Measurements on CaHCl (P4/nmm) find a density of 2.45 g/cm³ (PbClF type, 298 K). With DFT (r2SCAN), we obtain for PbFCl-type CaHCl a modulus of rigidity of 27.5 GPa, a Young's modulus of 68.4 GPa, a ν of 0.24, a crystallographic density Dx of 2.54 g/cc, a modulus of hydrostatic compression of 41.2 GPa and a universal elastic anisotropy index of 1.8.
With DFT (r2SCAN), we obtain for Sr2PtAu3In4 in P-4m2 a Drude plasma frequency of 4.86 eV, an rms electron group velocity at EF of 6.92 ×10⁵ m/s, a λ × ρ0 of 15.5 ×10⁻¹⁶ Ω m², a lowest free-carrier plasma energy of 3.49 eV, a highest plasma frequency ωp in any direction of 5.41 eV and a resistivity scaling figure of merit ρλ for the best axis of 12.3 ×10⁻¹⁶ Ω m².
With r2SCAN+rVV10, we obtain for C4H6S4 in P21/c a mean Bader atomic volume of carbon of 10.1 Å3, a mean Bader atomic volume of hydrogen of 5.7 Å3 and a mean Bader atomic volume of sulfur of 25.0 Å3.
Calculations on Y4C2Se in R-3m with r2SCAN+rVV10 yield an average interband ε₂ between 800 and 2500 nm of 9.2.
With r2SCAN+U shifted to the HSE06 gap, we obtain for ZnNiScO4 in C2/c a calculated absorption threshold measured from the band-gap energy of 0.21 eV, an optical absorption edge at 10 μm⁻¹ (direct transitions only) of 2.33 eV, an α_direct at λ = 589 nm of 0.00 per μm and a maximum theoretical PV efficiency for a 0.5-micrometer-thick absorber (direct absorption only) of 16.3 %.
Calculations on the 193Ir Mössbauer resonance in Ba3ZnRuIrO9 in P-3m1 with DFT (r2SCAN) yield an Ir Mössbauer shift δ (w.r.t. Ir metal) of -0.13 mm/s.
With DFT (r2SCAN), we obtain for LaZn2Sn2 in I4/mmm a N(EF) of 0.45 per eV per atom.
With r2SCAN+rVV10, we obtain for K2NaOCl in Amm2 a Vzz at the Cl nucleus of -1.40 ×10²¹ V/m², a Cl quadrupolar asymmetry parameter ηQ of 0.00, a magnitude of the Cl quadrupole coupling constant of 2.76 MHz and a highest NQR transition frequency for Cl of 1.38 MHz.
With DFT (r2SCAN), we obtain for Mg5Pd2Ga5 in C2/m a mean Bader atomic volume of magnesium of 6.8 Å3, a mean Bader atomic volume of palladium of 26.3 Å3 and a mean Bader atomic volume of gallium of 25.9 Å3.
With r2SCAN+rVV10, we obtain for TbPuPBr2 in P3m1 a nearest-neighbour Tb–P distance of 2.77 Å, a nearest-neighbour Pu–P distance of 2.82 Å, a nearest-neighbour Tb–Br distance of 2.93 Å and a nearest-neighbour Pu–Br distance of 2.98 Å.
Calculations on tetragonal Heusler Rh2CoSb with DFT (r2SCAN) yield a perceptual lightness L* of 79, an a* of -2, a yellowness (b*) of 0.00 and a C* of 2.
Calculations on PrTbNBr3 in C2/m with r2SCAN+rVV10 shifted to the HSE06 gap yield a refractive index for 589 nm light polarised at an angle of 21° to the a-axis of 2.11, a RI at 589 nm (along b) of 2.16 and a refractive index at 51° from [001] at a wavelength of 589 nm of 2.18.